Computed values

HSE06 + SOC gives negative charge carriers (e⁻) in ordered Mg0.75Hg0.25S [Pmn2_1, No. 31] a thermoelectric power at 600 K and a carrier density of 1e+18 cm⁻³ of -421 μV/K, a thermoelectric power at 600 K and a carrier density of 1e+19 cm⁻³ of -230 μV/K and a thermoelectric power at 600 K and a carrier density of 1e+20 cm⁻³ of -81 μV/K.
r2SCAN + SOC gives negative charge carriers (e⁻) in ZnGa2Se4 [P-42m, No. 111] a thermoelectric power at 600 K and a carrier density of 1e+18 cm⁻³ of -366 μV/K, a thermoelectric power at 600 K and a carrier density of 1e+19 cm⁻³ of -187 μV/K and a thermoelectric power at 600 K and a carrier density of 1e+20 cm⁻³ of -100 μV/K.
r2SCAN + SOC predicts that electrons in LiSi [I41/a] (remark: The undoped crystal's own electrons and holes change the coefficient by 10 μV/K or more up to 10¹⁹ per cm³ at 300 K, up to 10²⁰ at 600 K and up to 10²⁰ at 900 K, and the second set's often at heavier doping and lower temperature too. Those values hang on the gap, and on giving electrons and holes the same relaxation time. r2SCAN usually makes a gap too narrow. HSE06 gives these bands a gap of 0.23 eV) has a thermoelectric power at 600 K and a carrier density of 1e+18 cm⁻³ of -43 μV/K, a thermoelectric power at 600 K and a carrier density of 1e+19 cm⁻³ of -84 μV/K, a thermoelectric power at 600 K and a carrier density of 1e+20 cm⁻³ of -189 μV/K and a thermoelectric power at 600 K and a carrier density of 1e+21 cm⁻³ of -84 μV/K.
r2SCAN + SOC predicts that holes in Bi12SiO20 [I23] has a thermoelectric power at 600 K and a carrier density of 1e+18 cm⁻³ of 724 μV/K, a thermoelectric power at 600 K and a carrier density of 1e+19 cm⁻³ of 526 μV/K, a thermoelectric power at 600 K and a carrier density of 1e+20 cm⁻³ of 329 μV/K and a thermoelectric power at 600 K and a carrier density of 1e+21 cm⁻³ of 145 μV/K.